DFT results

Compound; Symmetry; Case; experiment; Functional; Remark; Result
Au3Zn (R2); -; -; -; r2SCAN meta-GGA; -; computed bandgap energy 0.0 eV
CaYO(BO3); Pnma; (210) surface; -; r2SCAN+rVV10; -; ionization energy 5.7 eV
monoclinic CuMg2InSe4; Cm; (001) surface plane; -; r2SCAN meta-GGA; -; surface formation energy 0.4 J/m2
BiNiO(AsO4); P21/c; -; -; r2SCAN+U; -; "computed smallest direct band-gap energy Eg,dir 3.69 eV; computed band-gap energy (incl. SOC) 3.37 eV"
Pd3Cu; I4/mmm; (001) surface; -; r2SCAN meta-GGA; -; surface formation energy 1.8 J/m2
orthorhombic Cu11Ga3; Amm2; -; -; r2SCAN meta-GGA; -; "crystal density 8.97 g cm⁻³; decomposition energy ΔEd (compound minus competing phases) 0 meV per atom; E_coh 3.76 eV per atom; density of states at the Fermi level 0.30 per eV per atom"
monoclinic Co2Ir; Cm; (111) surface plane; -; r2SCAN+rVV10; -; surface formation energy 2.7 J/m2
cubic NiMn2Se4; Fd-3m; -; -; r2SCAN meta-GGA; -; "crystal density 5.74 g cm⁻³; decomposition energy ΔEd (compound minus competing phases) 15 meV per atom; E_coh 3.69 eV per atom; density of states at the Fermi level 0.48 per eV per atom"
rhombohedral BaGa; R-3m; -; -; r2SCAN+rVV10; -; volume per atom 39 Å3/atom
cubic SrSiF6; Fm-3m; -; -; r2SCAN+rVV10; -; volume per atom 17 Å3/atom
In; I4/mmm; (001) surface; In (I4/mmm): work function = 4.09 eV (polycrystal, photoelectric effect); r2SCAN meta-GGA; -; work function 4.0 eV
rhombohedral K2BrCl; R-3m; -; -; r2SCAN+rVV10; -; magnetic moment per atom 0.0 μB/atom
triclinic La16MgNi7Ir8O48; P-1; -; -; r2SCAN+U; -; compression modulus 170 GPa
orthorhombic Hf3ZnN; Cmcm; interstitial Mg atom; -; r2SCAN meta-GGA; with one Zn atom pushed out of its site; "voltage for inserting one magnesium atom -2.09 V; relaxation volume of one Mg interstitial 24.4 Å³"
tetragonal Ag2HgSiSe4; I-42m; interstitial H atom; -; the study of a defect (r2SCAN+rVV10, against HSE06's band edges); -; mid-gap defect formation energy in the most favourable chemical-potential limit 1.10 eV
AlSe; R3m; -; -; HSE06+D3; -; volume per atom 24 Å3/atom